{"compound": "amorphous SiO2 surface with 4.1 fluorine atoms per square nanometer", "system": "etch step (*O)SiF3 + HF(g) + HF(g) → *OH + HF(g) + SiF4(g) (HF breaking the last Si-O back bond, with a second HF as the proton's relay; once the site has reacted with 2 HF), Si site with initial Si-F bond lengths of 1.56, 1.57 and 1.57 Å and Si-O of 1.60 Å, cleavage of the 1.60 Å bond, 1.45 nm² surface cell", "method": "r2SCAN+rVV10", "remark": "not checked against measurements; one patch of a glass that a learned potential made; one site of one small amorphous model; the surface is metastable, as it has a lower form", "co-adsorption energy of the two reactant molecules (negative if bound) [eV]": -1.03, "energy of the separated products relative to the separated reactants [eV]": -0.04, "E(adsorbed products) − E(separated reactants) [eV]": -0.72, "desorption energy E_des of both gas-phase products [eV]": 0.69}